Calculated properties

crystal, symmetry, theory, result
Ni4Hf3As4, Pm, DFT (r2SCAN), C44 79.0 GPa; C55 61.2 GPa; C66 78.2 GPa; C15 4.4 GPa; C25 5.4 GPa; C35 10.6 GPa
SnInMgLa, Pmmm, DFT (r2SCAN), In 5p orbital occupancy per atom 2.1; occupied In 5p band centre relative to E_F -2.15 eV; Sn 5s orbital occupancy per atom 1.4; occupied Sn 5s band centre relative to E_F -7.17 eV; Sn 5p orbital occupancy per atom 2.8; occupied Sn 5p band centre relative to E_F -2.22 eV
Hf8C2O, C2/m, DFT (r2SCAN), unscreened free-carrier plasma energy ħω_p 2.23 eV; minimum unscreened plasma energy over polarizations 1.86 eV; lowest plasmon excitation energy 18.84 eV; α_s (opaque sample) 49 %; T_vis of a 10 nm film 30 %; width of the photon-energy range with hyperbolic dispersion 0.00 eV
PbSrSiS4, P21/m, hybrid DFT (HSE06), calculated electronic band gap 3.1 eV
Ca3Rb4H10, I4/mmm, DFT (r2SCAN), effective mass of conduction electrons within the a–b plane 0.57 m_e; electron effective mass along [001] 32 m_e
MoNpNiO6, P-31c, r2SCAN+U, formation enthalpy -2.2 eV atom⁻¹
Tl3CuMn2Cl8, P-3m1, r2SCAN+U+rVV10, volume 27 Å^3/atom
GaZn4Ba2Si3, P-4m2, DFT (r2SCAN), volume 21 Å^3/atom
Zn3Sc2Y, P4/mmm, DFT (r2SCAN), "unscreened plasma frequency 4.19 eV; √⟨v_F²⟩ 4.03 ×10⁵ m/s; product of resistivity and mean free path 12.2 ×10⁻¹⁶ Ω m²; ω_p,min 3.74 eV; max. plasma freq. 4.39 eV; best-axis ρλ 11.2 ×10⁻¹⁶ Ω m²"
PuCu2Na2S4, C2/m, DFT (r2SCAN), Pu-site μ_spin magnitude (incl. SOC) 3.91 Bohr magnetons
MnF3, C2/c, r2SCAN+U, compression modulus 26 GPa
Fe2CoAl, Pmmm, DFT (r2SCAN), Fe 3d projected DOS at the Fermi level (states/eV per Fe atom) 0.60; Co 3d projected DOS at the Fermi level (states/eV per Co atom) 0.76; Al 3p projected DOS at the Fermi level (states/eV per Al atom) 0.21